Co1 Ru1 Si2 (P4/mmm, no. 123) by GGA-PBE -> lattice parameter a 2.903 angstrom, c 5.570 angstrom, crystallographic density Dx 7.647 g/cm^3, average nearest-neighbor distance 2.456 angstrom